[DFT (PBE)] LuAu3Al7 [R-3c], +0.5% uniaxial strain along [11-20]: density of states within about 0.4 eV of the Fermi energy = 0.198 states/eV per atom, strain energy Es = 0.182 meV/atom, stress along the uniaxial loading direction (positive for tension) = 0.630 GPa
[DFT (PBE)] Al2PBi [R3m, #160], +0.75% biaxial strain in the (11-20) plane: calculated VBM–CBM gap = 0.00 eV